Simulation summary

With r2SCAN, we obtain for Fe5Ge (space group Cmmm) a unscreened plasma energy of free electrons of 5.14 eV, a least unscreened plasma energy over polarisations of 5.05 eV, a lowest plasmon of 17.83 eV, a plasmonic quality −ε1/ε2 at 633 nm of 0.22, a sunlight absorbed by an opaque piece of 38 % and a daylight through a 10 nm film of 26 %.